| formula | case | theory | remark | result |
|---|---|---|---|---|
| Si vacancy close to the Si(001)/SiO2 interface in model no. 3 | 2.0 Å into Si from interface 2, 4-fold Si-coordinated site | r²SCAN | one site in one model; a nearby site is lower; a lower state of another sort isn't counted; the defect moves or rebonds away from this site; includes a wider rearrangement of the stack; not converged with the cell's size; the same calculation in HSE06 missed its lab check | effective correlation energy U (charge +1) -0.80 eV |
| interstitial O near the interface of Al2SiO5 on GaN(0001) | 3.1 Å into the amorphous Al2SiO5 from interface 2, the N face, (000-1), of GaN against Al2SiO5, bonded to 1 Al + 1 O at charge +1, bonded to 1 Al + 1 Si at charge -2 | r²SCAN | one site in one model; includes a wider rearrangement of the stack; the defect moves or rebonds away from this site; the same calculation in HSE06 missed its lab check | effective correlation energy U (charge -1) -0.38 eV |
| N at the O site near the SiO2-on-GaN polar-face interfaces | GaN(0001)/a-SiO2, Ga face, interface 1, 0.7 Å into a-SiO2, site coordinated by 2 Ga + 1 Si | HISS | one site in one model; the same calculation in HSE06 missed its lab check | effective correlation energy U (charge 0) 1.30 eV |
| an O vacancy near the interface of nitrided SiO2 on the polar faces of 4H-SiC | 2.0 Å into the amorphous SiO2 from interface 1, the Si face, (0001), of 4H-SiC against nitrided SiO2, at a site bonded to 2 Si | r²SCAN | one site in one model; the carrier is trapped on other atoms nearby; its rebonding leaves an atom further out short of a bond; the same calculation in HSE06 missed its lab check | effective correlation energy U (charge +1) 1.02 eV |
| interstitial H near SiO2 on Si-strained Si0.75Ge0.25(110) | site 9.4 Å into the Si0.75Ge0.25 layer from interface 2, +1 charge state bonded to 1 Ge + 1 Si, -1 charge state bonded to 1 Si | HISS | one site in one model; includes a wider rearrangement of the stack; its depth differs with its charge; the same calculation in HSE06 missed its lab check | effective correlation energy U (charge 0) -0.36 eV |
| near-interface V_S, amorphous Al2O3 on 1L MoS2 | interface 1, 1.5 Å into the single-layer MoS2, bonded to 3 Mo | r2SCAN+rVV10 | one site in one model; a broken-symmetry spin state; the same calculation in HSE06 missed its lab check | effective correlation energy U (charge -1) 0.56 eV |
| interstitial oxygen near the interface between amorphous HfO2 and the underlying amorphous Al2O3 | z = 5.8 Å into a-HfO2 (z = 0 at interface 1), bonding neighbors: q = +2, 3 Hf + 1 O, and q = -2, 4 Hf | TASK | one site in one model; the same calculation in HSE06 missed its lab check | effective correlation energy U (charge +1) -0.19 eV |
| a Ga vacancy near the interface of Al2O3 on As-terminated In0.5Ga0.5As(001) | 5.4 Å into the In0.5Ga0.5As from interface 2, the lower As-terminated (001) face of In0.5Ga0.5As against Al2O3, at a site bonded to 4 As | r²SCAN | one site in one model; the defect moves or rebonds away from this site; includes a wider rearrangement of the stack; not converged with the cell's size; the same calculation in HSE06 missed its lab check | effective correlation energy U (charge 0) -0.30 eV |
| interstitial H near the interface of amorphous Al2O3 on SnO(001) | 0.0 Å into SnO off interface 1, relaxed to 1 O bond(s) at charge +1 and to 1 Sn bond(s) at charge -1 | HISS | one site in one model; includes a wider rearrangement of the stack; the H stays a proton, with its electrons on the stack's own atoms; the same calculation in HSE06 missed its lab check | effective correlation energy U (charge 0) -0.75 eV |
| V_As near the HfO2/GaAs(001) interface (Ga-terminated GaAs) | 7.6 Å from interface 1 toward the GaAs bulk, top cation-terminated (001) GaAs/HfO2 boundary, bonds to 4 Ga | r²SCAN | one site in one model; the defect moves or rebonds away from this site; includes a wider rearrangement of the stack; the same calculation in HSE06 missed its lab check | effective correlation energy U (charge -2) -0.43 eV |
| near-interfacial C_i defect in the Al2O3-on-4H-SiC(0001) structure | 3.6 Å into the 4H-SiC from interface 2, the C face, (000-1), of 4H-SiC against Al2O3, bonded to 1 C + 3 Si at charge +2, bonded to 1 C + 3 Si at charge -2 | HISS | one site in one model; includes a wider rearrangement of the stack; not converged with the cell's size; the same calculation in HSE06 missed its lab check | effective correlation energy U (charge +1) -0.45 eV; effective correlation energy U (charge 0) 1.08 eV; effective correlation energy U (charge -1) 0.65 eV |
| oxygen vacancy near the GeO2/Ge(110) interface | within a-GeO2, 5.2 Å beyond interface 1, first shell of 2 Ge | HISS | one site in one model; the same calculation in HSE06 missed its lab check | effective correlation energy U (charge +1) -1.32 eV |
| N on O's site near the interface of Al2O3 on Al0.25Ga0.75N(0001) | 0.7 Å into the amorphous Al2O3 from interface 1, the Ga face, (0001), of Al0.25Ga0.75N against Al2O3, at a site bonded to 2 Al + 1 Ga | HISS | one site in one model; the same calculation in HSE06 missed its lab check | effective correlation energy U (charge +2) 0.39 eV; effective correlation energy U (charge +1) 0.59 eV; effective correlation energy U (charge 0) 1.39 eV |
| near-interface Mo vacancy in the amorphous HfO2/monolayer MoS2 stack | interface 2, 3.1 Å into the single-layer MoS2, bonded to 6 S | HISS | one site in one model; not converged with the cell's size; a broken-symmetry spin state; the same calculation in HSE06 missed its lab check | effective correlation energy U (charge +3) 0.39 eV |
| an O vacancy near the interface of orthorhombic HfO2(100) on amorphous SiO2 | 4.5 Å into the orthorhombic HfO2 from interface 2, at a site bonded to 3 Hf | HSE | one site in one model; this method missed its lab check | effective correlation energy U (charge +1) 0.50 eV; effective correlation energy U (charge 0) 1.30 eV; effective correlation energy U (charge -1) -0.01 eV |
| Ga vacancy near the interface of Si3N4 on the polar faces of Al0.25Ga0.75N | at 3.2 Å into Al0.25Ga0.75N off interface 1, the Al0.25Ga0.75N (0001) metal-polar face bordering Si3N4, with bonds to 4 N | HISS | one site in one model; the defect moves or rebonds away from this site; includes a wider rearrangement of the stack; the same calculation in HSE06 missed its lab check | effective correlation energy U (charge +3) 0.99 eV |
| near-interface V_O, amorphous SiO2 on 1L MoS2 | within a-SiO2, 3.2 Å beyond interface 2, first shell of 2 Si | HISS | one site in one model; not converged with the cell's size; the same calculation in HSE06 missed its lab check | effective correlation energy U (charge +1) -0.90 eV |
| an O vacancy near the interface of orthorhombic Hf0.5Zr0.5O2(100) on amorphous Al2O3 | 2.1 Å into the orthorhombic Hf0.5Zr0.5O2 from interface 2, at a site bonded to 1 Hf + 2 Zr | r²SCAN | one site in one model; the same calculation in HSE06 missed its lab check | effective correlation energy U (charge +1) 0.48 eV; effective correlation energy U (charge 0) 1.09 eV; effective correlation energy U (charge -1) -0.01 eV |
| Si vacancy near the interface of a HfO2/SiO2 stack on Si(110) | Si region, 2.8 Å from its upper (110) boundary with SiO2 (interface no. 1), 4 Si in the site's first coordination shell | TASK | one site in one model; the same calculation in HSE06 missed its lab check | effective correlation energy U (charge -1) -0.45 eV |
| As on Ga's site near the interface of pseudomorphic In0.5Ga0.5As on InP(001) | 8.1 Å into the In0.5Ga0.5As from interface 1, at a site bonded to 4 As | HISS | one site in one model; the same calculation in HSE06 missed its lab check | effective correlation energy U (charge +1) 0.32 eV |
| interstitial oxygen near the interface between amorphous HfO2 and the underlying amorphous In2O3 | defect bonded to 1 Hf and 2 In at q = +2 and to 2 Hf and 2 In at q = -2, located in amorphous In2O3 1.0 Å from interface 1 | HISS | one site in one model; the defect moves or rebonds away from this site; not converged with the cell's size; the same calculation in HSE06 missed its lab check | effective correlation energy U (charge +1) -1.14 eV |
| Si vacancy defect near the (001) Si/Al2O3 interface | 8.6 Å into the Si from interface 2, the lower (001) face of Si against Al2O3, at a site bonded to 4 Si | TASK | one site in one model; a broken-symmetry spin state; the same calculation in HSE06 missed its lab check | effective correlation energy U (charge 0) 0.61 eV |
| O vacancy near the interface in ZrO2/SiO2/Si(001) | located 4.7 Å into the amorphous ZrO2 film from interface 3, the second SiO2/ZrO2 interface, bonded to 3 Zr atoms | TASK | one site in one model; not converged with the cell's size; the same calculation in HSE06 missed its lab check | effective correlation energy U (charge 0) 0.45 eV |
| gallium vacancy in the vicinity of the interface between a pseudomorphic Al0.25Ga0.75N layer and GaN(0001) | 4.2 Å deep in GaN from interface 2, the N-polar (000-1) face of GaN in contact with Al0.25Ga0.75N, 4-fold N coordinated | r²SCAN | one site in one model; the defect moves or rebonds away from this site; includes a wider rearrangement of the stack; a broken-symmetry spin state; the same calculation in HSE06 missed its lab check | effective correlation energy U (charge +2) -0.40 eV |